DFT results

gas-phase ligand exchange AlH(CH3)2 + Si(CH3)3(N(CH3)2) → Al(N(CH3)2)(CH3)2 + SiH(CH3)3 by ωB97X-D3(BJ) → distance between the newly bonded Al and N atoms in the first product 1.78 Å, MBO(Al–N) for the new bond in the first product 1.14, partial atomic charge (Hirshfeld) on Al in product 1 0.57 e, Si–H internuclear separation for the new bond in the second-listed product 1.49 Å, Mayer bond index for the Si-H bond formed in the second product 0.94, Hirshfeld charge at the Si center of the second product 0.36 e
transition state of the gas-phase ligand exchange Ir(Me-amd)(CO)2 + AlCl3 → IrCl(CO)2 + Al(Me-amd)Cl2, singlet path, step 1 of 2; Me-amd: N,N'-dimethylacetamidinate by ωB97X-D3(BJ) → r_Al–N (bond formed during the reaction) 1.89 Å, Mayer bond order of the Al–N bond formed in the reaction 0.76